Computed values

Compound	Space group	Method	Result
WPt5	P-62m	r2SCAN	R at λ = 450 nm 61 %; R at λ = 550 nm 63 %; R at λ = 633 nm 62 %; R at λ = 650 nm 62 %
Ti11Ni4Zn9	Cmmm	r2SCAN	plasma frequency ωp 2.38 eV; rms Fermi velocity ⟨v_F²⟩^(1/2) 2.25 ×10⁵ m/s; resistivity–mean free path product (ρλ) 21.7 ×10⁻¹⁶ Ω m²; smallest intraband plasma frequency 1.30 eV; Drude plasma energy (maximum over directions) 3.56 eV; ρλ along the most favorable axis 10.7 ×10⁻¹⁶ Ω m²